Computed values

Crystal; Symmetry; Case; Theory; Calculated smallest direct gap [eV]
Ba3MgNb2O9; P-3m1; at 7.5 GPa; HSE06@PBE; 4.936
Mo₄S₅Se₃; Pm; +1.6% (001) biaxial strain; PBE+D3(BJ); 1.241
zirconium silicate; P4̄2₁m; at a pressure of 2.5 GPa; PBE0@PBE; 5.510
Cu₇InO₄; C2/m; +0.75% (001) biaxial strain; GGA-PBE; 0.585